DFT results

Q: What does GAM give for Zn2Cd2S2SeTe (Aem2, no. 39)?
A: The volume is 27.3 Å³/atom.

Task: estimate the PBEsol result for Mn3Sn (P63/mmc, no. 194) (external pressure of 4 GPa).
Answer: volume 13.0 Å³/atom

Q: What does r²SCAN+D3(BJ) give for LaCu3O4 (Pm-3n, no. 223)?
A: The volume is 11.7 Å³/atom.

Q: What does PBEsol give for V2Ir3Zn (P4/mmm)?
A: The volume is 13.5 Å³/atom.